Calculated properties

Task: estimate the r2SCAN+U result for CoNb₂(P₂O₇)₃(010) [P2₁/c] (outermost layer O, subsurface O, a half layer of O and O, from the bulk band edges).
Answer: electron affinity (EA) 6.72 eV